YRh2In [P4/mmm]
functional: r²SCAN
states at the Fermi level: 0.51 per eV per atom

PdAlSi [F-43m]
functional: r²SCAN
states at the Fermi level: 0.32 per eV per atom

B3Co10Mo [Fm-3m]
functional: r²SCAN
states at the Fermi level: 0.53 per eV per atom

Mn3Pt [I4/mmm]
functional: r²SCAN
states at the Fermi level: 0.39 per eV per atom

Pd9Y2Zr [P4/mmm]
functional: r²SCAN
states at the Fermi level: 0.24 per eV per atom

Ba8Sc [I4/mmm]
functional: r²SCAN
states at the Fermi level: 1.01 per eV per atom

Mg3Rh3Sb [R-3m]
functional: r²SCAN
states at the Fermi level: 0.46 per eV per atom

Ba4CuO12Sb3 [Im-3m]
functional: r²SCAN
states at the Fermi level: 0.11 per eV per atom

CaLa8Co2 [C2/m]
functional: r²SCAN
states at the Fermi level: 0.94 per eV per atom

RuAgAs [P4/nmm]
functional: r²SCAN
states at the Fermi level: 0.21 per eV per atom

AlTm [Pbcm]
functional: r²SCAN
states at the Fermi level: 0.63 per eV per atom

Fe2La3 [C2/m]
functional: r²SCAN
states at the Fermi level: 0.99 per eV per atom

Rh2SiY [P63/mmc]
functional: r²SCAN
states at the Fermi level: 0.34 per eV per atom

Co3Pt [Pmm2]
functional: r²SCAN
states at the Fermi level: 0.67 per eV per atom

Ca2GaSi3 [Imm2]
functional: r²SCAN
states at the Fermi level: 0.30 per eV per atom

La2PdGe [P21/m]
functional: r²SCAN
states at the Fermi level: 0.37 per eV per atom

CuLaRhSi2 [I-4m2]
functional: r²SCAN
states at the Fermi level: 0.65 per eV per atom

CLa6N3O2 [C2/m]
functional: r²SCAN
states at the Fermi level: 0.18 per eV per atom

Ca3AlSi3 [C2/m]
functional: r²SCAN
states at the Fermi level: 0.26 per eV per atom

FeRh3 [P63/mmc]
functional: r²SCAN
states at the Fermi level: 0.70 per eV per atom

Cu14NiSn [Amm2]
functional: r²SCAN
states at the Fermi level: 0.32 per eV per atom

vanadium digermanide (VGe2) [Fddd]
functional: r²SCAN
states at the Fermi level: 0.44 per eV per atom

Al8CaLa3 [R3m]
functional: r²SCAN
states at the Fermi level: 0.68 per eV per atom

La2MgOSc [P4/mmm]
functional: r²SCAN
states at the Fermi level: 0.99 per eV per atom

Fe2Sc6Zn [Immm]
functional: r²SCAN
states at the Fermi level: 0.89 per eV per atom

Ba5Ga4Sr [C2/m]
functional: r²SCAN
states at the Fermi level: 0.57 per eV per atom

GePdTe4 [P2/m]
functional: r²SCAN+rVV10
states at the Fermi level: 0.42 per eV per atom

Bi3SeTe2 [P-3m1]
functional: r²SCAN+rVV10
states at the Fermi level: 0.019 per eV per atom

Mn2PtGa [P4/mmm]
functional: r²SCAN
states at the Fermi level: 0.39 per eV per atom

GaLa2Pd2 [Immm]
functional: r²SCAN
states at the Fermi level: 0.67 per eV per atom

ScTi4Pt5 [P4/mmm]
functional: r²SCAN
states at the Fermi level: 0.62 per eV per atom

In2Nb5Ti4 [C2/m]
functional: r²SCAN
states at the Fermi level: 0.87 per eV per atom